First-principles data

LAK on r2SCAN geometries gives an H atom (neighbours Zn at 1.76 Å (which has 4 O); nearest O at 2.40 and 2.43 Å) with the most spin in its sphere at interstitial H (charge 0; as H on metal; nearest metals Zn at 1.8 Å, Zn at 2.4 Å, Ga at 2.4 Å, In at 2.5 Å and In at 2.9 Å) in amorphous InGaZnO4 (remark: a learned potential made the glass; this form is never the stable one in HSE06) a ¹H a_iso of 911 MHz, a ¹H A-tensor principal value (smallest by absolute value) of 909 MHz, a principal ¹H hyperfine coupling constant of intermediate magnitude of 912 MHz and a principal value of A(¹H) with the largest magnitude of 912 MHz.